Computed values

66.7SiO2-30B2O3-3.3P2O5 glass (mol%) by r2SCAN with HSE06's shift (remark: a learned potential made the glass) → calculated optical band gap (Tauc) 8.16 eV, n at 633 nm 1.459
50ZnO-25GeO2-20WO3-5SiO2 glass (mol%) by r2SCAN+rVV10 (remark: a learned potential made the glass) → material density 5.231 g/cm^3, Young's modulus (Y) 58.5 GPa, avg. CN of cations 4.47, mean bond length 1.891 Å, per-atom formation energy -1.90 eV atom⁻¹
77.5SiO2-11B2O3-4.6Al2O3-6.9CaO glass (mol%) by r2SCAN with HSE06's shift (remark: a learned potential made the glass) → calculated optical band gap (Tauc) 7.26 eV, n at 633 nm 1.506
amorphous Al50Si50 oxynitride with 35% N by DFT (r2SCAN) (remark: a learned potential made the glass) → static relative permittivity 7.68